Computed values

1. GaHg2CsSe4 (I222, No. 23), (010) surface plane, 12.4 Å film: HSE computed band gap 2.56 eV
2. K3Cu3As2 (R-3m), neutral Cu-on-As antisite, 32-atom cell: HLE17 computed energy gap between occupied and unoccupied states 0.641 eV